r2SCAN gives orthorhombic LiCa2CeSeS3 [Amm2] a density ρ of 3.52 g/cc, a formation energy ΔEcp relative to the most competing phases of 27 meV/atom and a cohesive energy Ec of 4.85 eV/atom.
r2SCAN+rVV10 predicts that Tl7ReP8O16F16 [C2/m] has a density ρ of 5.18 g/cc, a formation energy ΔEcp relative to the most competing phases of 168 meV/atom and a cohesive energy Ec of 4.49 eV/atom.
r2SCAN+rVV10 predicts that BaLa2Sn2Se [Pmmn] has a density ρ of 6.10 g/cc, a formation energy ΔEcp relative to the most competing phases of 20 meV/atom, a cohesive energy Ec of 4.79 eV/atom and a DOS at EF of 0.55 per eV per atom.
r2SCAN predicts that orthorhombic EuMn2AsN [Cmcm] has a density ρ of 7.14 g/cc, a formation energy ΔEcp relative to the most competing phases of -23 meV/atom, a cohesive energy Ec of 4.18 eV/atom and a DOS at EF of 0.22 per eV per atom.
r2SCAN+rVV10 predicts that defect chalcopyrite CdAl2Te4 [I-4] has a density ρ of 4.97 g/cc, a formation energy ΔEcp relative to the most competing phases of -26 meV/atom and a cohesive energy Ec of 3.25 eV/atom. In the lab, CdAl2Te4 (I-4) shows a density of 5.1 g/cm³ (defect chalcopyrite, structure assignment uncertain).
r2SCAN gives trigonal HfTi2Sn3B2O9N2 [P312] a density ρ of 4.51 g/cc, a formation energy ΔEcp relative to the most competing phases of 65 meV/atom and a cohesive energy Ec of 6.16 eV/atom.
r2SCAN+rVV10 gives K2NiF4-type Ca2GeO4 a density ρ of 4.46 g/cc, a formation energy ΔEcp relative to the most competing phases of 71 meV/atom and a cohesive energy Ec of 5.62 eV/atom. When it is measured, the density is 4.42 g/cm³ (K2NiF4 type, 298 K, X-ray density, X-ray powder diffraction).
r2SCAN+U predicts that orthorhombic MgCrO4 [Cmcm] has a density ρ of 3.22 g/cc and a formation energy ΔEcp relative to the most competing phases of -82 meV/atom.
r2SCAN+rVV10 predicts that B1 CaS has a density ρ of 2.63 g/cc, a formation energy ΔEcp relative to the most competing phases of -400 meV/atom and a cohesive energy Ec of 5.13 eV/atom. Experimentally, it has a density of 2.6 g/cm³ (cubic) and a cohesive energy of 224.1 kcal/mol (experimental atomization energy per formula unit).
r2SCAN gives trigonal Zr4H [P3m1] a density ρ of 6.24 g/cc, a cohesive energy Ec of 5.12 eV/atom and a DOS at EF of 1.189 per eV per atom.
r2SCAN predicts that Hg2CdZnS4 [P2] has a density ρ of 6.09 g/cc and a formation energy ΔEcp relative to the most competing phases of 29 meV/atom.
r2SCAN predicts that Ni2Pt [P2/m] has a density ρ of 13.88 g/cc, a formation energy ΔEcp relative to the most competing phases of 12 meV/atom, a cohesive energy Ec of 5.06 eV/atom and a DOS at EF of 0.74 per eV per atom.
r2SCAN gives orthorhombic Be4SeS3 [Pmn21] a density ρ of 2.90 g/cc, a formation energy ΔEcp relative to the most competing phases of 15 meV/atom and a cohesive energy Ec of 4.46 eV/atom.
r2SCAN predicts that hexagonal Hf3Si2N6 [P63/mmc] has a density ρ of 9.56 g/cc, a formation energy ΔEcp relative to the most competing phases of 136 meV/atom, a cohesive energy Ec of 6.70 eV/atom and a DOS at EF of 0.07 per eV per atom.
r2SCAN predicts that orthorhombic Ti3Ta18Nb3Hg5Cd [Cmm2] has a density ρ of 14.35 g/cc, a formation energy ΔEcp relative to the most competing phases of 54 meV/atom, a cohesive energy Ec of 5.97 eV/atom and a DOS at EF of 1.00 per eV per atom.
r2SCAN+rVV10 gives tetragonal TaNb2Sb [P4/nmm] a density ρ of 10.41 g/cc, a cohesive energy Ec of 6.29 eV/atom and a DOS at EF of 0.707 per eV per atom.